[r2SCAN] CsC8 (P6/mmm), (0001) surface: workfunction = 2.05 eV
[HSE06, as a correction to r2SCAN+rVV10] LuYO2(O2) (#11), (1 1 -1) surface: HSE06 ionization potential = 6.68 eV, EA (HSE06) = 0.83 eV
[r2SCAN] Nb6Ni16Ge3As4 (I4/mmm): cell volume per atom = 12.6 Å³ per atom
[HSE06] ZnInS2Cl (#81): computed bandgap energy = 2.77 eV